Computed values

## amorphous SiO$_{2}$ with 4.1 OH/nm², reaction O-H* + Ru(tmm)(CO)3 → O-Ru(CO)3(tmm·H)* (Ru(tmm)(CO)3 = tricarbonyl(trimethylenemethane)ruthenium) at a full inhibitor layer of butylphosphonic acid (bound by BuPO3H2 + OH* → PC4H10O3* + H2O; 3.4 per nm²), 1.45 nm² surface unit cell, gas-phase pressure of 10 Pa
transition-state theory on r²SCAN+rVV10 results
remark: not checked against measurements; a structure isn't fully relaxed; from a constrained structure, not a true saddle; one patch of a glass that a learned potential made; the slab has a lower form; with estimated vibrations
log10(ν / s⁻¹) of the reaction out of the adsorbed state at 250 °C: 11.9
log10 of the forward rate constant from the adsorbed state (s⁻¹) at 250 °C: -21.8

## MgO in Fm-3m, interstitial Au
DD-RSH-CAM results
remark: a further charge may be stable; a lower state may be missing; the guest may have taken a host atom's site; this method missed its lab check
q$_{min}$ (lowest stable charge state): -1 e

## amorphous In-Ga-Zn-O (In:Ga:Zn = 3:1:1), In atom (bonded to 7 O; 3.68 Å from the defect) at an O vacancy holding one H (charge -1; as H on metal; the missing O was bonded to 2 In and 2 Zn; nearest metals Ga at 1.6 Å, In at 1.6 Å, Zn at 2.1 Å, Ga at 3.2 Å and Zn at 3.4 Å)
r²SCAN results
remark: not checked against measurements; a learned potential made the glass; it may ionize in a larger cell; metals trap two of the electrons, and in HSE06 such forms are almost never as stable as charge +1; without the cell's charged background, about 0.2 eV higher per unit of positive charge; with the core hole its sign may differ
In 1s binding energy shift in the initial-state approximation, relative to the In mean in the pristine film: 0.20 eV
initial-state ΔBE(In 1s) vs. the same atom without the defect: -0.04 eV

## Cl-substituted m-HfO$_{2}$($\bar{1}$11), initially bare, with 0.8 O per nm² removed and 2 Cl added for each, 1.31 nm² surface cell
r²SCAN+rVV10 results
remark: from a provisional projection
ICOHP(Cl-Hf), mean for added Cl bonded to 2 Hf: -2.91 eV
avg. Cl-Hf bond order from ICOBI, added Cl on 2 Hf: 0.44

## aqueous conversion of [Al(C2H5O7P2)(H2O)4] (octahedral, singlet, ligand bound by 2 phosphoryl O, protonated at alcohol O and phosphoryl O) to [Al(C2H6O7P2)(OH)(H2O)4] (octahedral, singlet, ligand bound by 1 phosphoryl O, protonated at alcohol O and phosphoryl O ×2), balanced by liquid water; ligand, in any protonation state: 1-hydroxyethane-1,1-diphosphonate
ωB97M-V/SMD//B3LYP-D4 with no outer waters results
remark: not checked against measurements
standard Gibbs energy change at 25 °C: 19.2 kJ mol⁻¹

## non-crystalline HfO$_{2}$ layer over a non-crystalline InGaZnO$_{4}$ underlayer, model's 5 Zn atoms bonded to five O in the amorphous InGaZnO4 in a stack
PBEsol on HSE06 geometries results
remark: atoms' shifts narrowly missed their lab check; one small model of the interface
site-averaged Zn 2p XPS binding energy shift from the mean peak position inside the amorphous InGaZnO$_{4}$ (initial-state approximation): -0.26 eV
minimum initial-state Zn 2p core-level shift relative to the mean line inside the amorphous InGaZnO$_{4}$: -0.48 eV
highest initial-state Zn 2p CLS from the average line in the interior of the amorphous InGaZnO$_{4}$: 0.07 eV

## gas-phase reaction InCl$_{2}$I⁻ → InCl$_{2}$⁻ + I
ωB97M-V//ωB97X-D3(BJ) results
remark: not checked against measurements
E$_{diss}$ at 0 K: 1.68 eV

## aqueous cleavage of the Si-O bond of Si(CH3)3-OSiH3 (a cluster model of a low-k organosilicate) by water (helped by F⁻), 3 additional explicit water molecules, 1 M etchant, direct pathway without adduct formation
ωB97M-V/SMD//B3LYP-D4 results
remark: this method missed its lab check
ΔG$_{RC}$ relative to isolated reactants (T = 25 °C): 32.8 kJ mol⁻¹
Gibbs energy of the transition state relative to the separated reactants (Si-O forms, Si-O breaks and H transfer, 25 °C): 114.2 kJ/mol
Gibbs free energy change from the separated reactants to the product complex at 25 °C: 35.3 kJ mol⁻¹

## amorphous InGaZnO$_{4}$ with a low mass density of 5.53 g cm⁻³, O atom (bonded to 1 In and 2 Ga at 1.85 to 2.26 Å), quenched sample no. 6, free of defects
r²SCAN with semicore states results
remark: such values missed their lab check; a learned potential made the glass
¹⁷O C_Q: 5.65 MHz

## gaseous In(NH3), name: ammineindium
ωB97M-V//ωB97X-D3(BJ) results
change in cation energy upon geometry optimization from the neutral structure: -0.02 eV

## gaseous HfOBr2⁺, doublet, cation of: dibromooxohafnium
ωB97X-D3(BJ) results
interatomic distance d(Hf-O): 1.918 angstrom
Hf–Br distance (center to ligand): 2.397 angstrom
Br–Hf–Br angle: 115 °
bromine–hafnium–oxygen angle: 107 °

## ZrO$_{2}$:(La,Mo) in the polar Pca2₁ phase, on 6.25% and 3.12% of cation sites respectively, fully relaxed Zr$_{29}$La$_{2}$MoO$_{64}$ supercell, one special quasi-random structure
GGA-PBEsol results
remark: not checked against measurements
B$_{VRH}$: 182 GPa
isotropic aggregate shear modulus, (G$_{V}$ + G$_{R}$)/2: 91 GPa

## near-interface V_Si in the Si(001)/SiO$_{2}$ system, interface model 3, 4.8 Å into Si from interface 2, 4-fold Si-coordinated site
HISS results
remark: one site in one model; shallow levels aren't counted; a nearby site is lower; a lower state of another sort isn't counted; the defect moves or rebonds away from this site
q(E$_{F}$ = E$_{VBM}$), Si: 1 e
thermodynamically stable charge state for E$_{F}$ at the Si CBM: -1 e

## amorphous Al$_{2}$O$_{3}$ with 7.2 OH/nm², reaction O-H* + SiMe3(NEt2) → O-SiMe3* + HNEt2 (SiMe3(NEt2) = (diethylamino)trimethylsilane), 1.11 nm² supercell
rev-vdW-DF2//r²SCAN+rVV10 results
remark: not checked against measurements; one patch of a glass that a learned potential made; the slab has a lower form
reaction energy with the products still adsorbed, referenced to the separated reactants: -1.35 eV
net reaction energy with reactants and products at infinite separation: -1.00 eV
reaction energy for desorption of the gaseous product: 0.35 eV

## gaseous SiBr3I, name: tribromoiodosilane
binary-encounter-Bethe (BEB) theory on Hartree-Fock orbitals with an ωB97M-V threshold results
remark: not checked against measurements
electron-impact total ionization cross section (TICS) at 70 eV: 18.9 Å²
electron-impact total ionization cross section (TICS) at 100 eV: 17.6 Å²
electron-impact total ionization cross section (TICS) at 200 eV: 13.0 Å²
electron-impact total ionization cross section (TICS) at 500 eV: 7.22 Å²
electron-impact total ionization cross section (TICS) at 1000 eV: 4.27 Å²

## decomposition of surface-bound SiClI to SiI* and Cl* on Ru/Si-terminated CsCl-type RuSi (110)
harmonic transition-state theory on RPBE//rev-vdW-DF2 results
log10 of the forward rate constant in s⁻¹ at 200 °C: 6.3
log10 of the forward rate constant in s⁻¹ at 300 °C: 7.4
log10 of the forward rate constant in s⁻¹ at 400 °C: 8.2
log10 of the reverse rate constant in s⁻¹ at 300 °C, per site at unit coverages: 11.1